DFT results

r2SCAN run on MnPt₃ (I4/mmm, no. 139) finished: permittivity at 633 nm (ε1) = -4.1, permittivity at 633 nm (ε2) = 30
r2SCAN run on Y3RhIrPtZn3 (P-6) finished: permittivity at 633 nm (ε1) = -4.4, permittivity at 633 nm (ε2) = 16